formula & space group & case & theory & ionization potential (IP) [eV] & experiment \\
\hline
TiSiO4 & Pmn21 & (010) surface, 9.0 Å film & DFT-r2SCAN & 8.0 & - \\
Sr2ZrTiO6 & I4/m & (100) surface, 8.4 Å film & DFT-PBE & 6.0 & - \\
TlCsClBr & P4mm & (110) surface plane, d_slab = 6.9 Å & DFT-PBE & 5.2 & - \\
2H-MoTe₂ & - & two-dimensional crystal, 1L & vdW-DF-cx & 5.0 & MoTe2 (P63/mmc): ionisation energy = 4.9 eV ((0001) face, photoemission) \\
ZnSe & - & (110) film, about 10 Å thick & revPBE & 5.5 & - \\
ordered Ga₀.₅Al₀.₅Sb & R3m & (112̄0) surface plane, d_slab = 8.6 Å & HSE06@PBE & 4.9 & - \\
GeI₂ & - & neutral I monovacancy in a sheet, 36-atom supercell & rSCAN & 4.9 & - \\
cubic CaF₂ & - & (111) surface plane, d_slab = 18.8 Å & r²SCAN+D4 & 8.5 & CaF2 (Fm-3m): ionisation energy = 11.96 eV (printed as work function, Fermi energy plus half the gap) \\